DFT results

When the (010) surface of RbLiF2 (space group C2/c) (ending in 2 Li over F, from the bulk band edges) is calculated with HSE06, the VBM depth below vacuum is 8.22 eV.
We ran r2SCAN on Zr on Hf's site next to interstitial O in HfO2 (space group Pca21) (remark: the host may rearrange around Zr_Hf–O_i(+2); the host may rearrange around O_i(+2)) and found that its complex binding energy ((Zr_Hf-O_i)^+2 from Zr_Hf^0 + O_i^+2, energy cost of separating the pair) is -0.02 eV.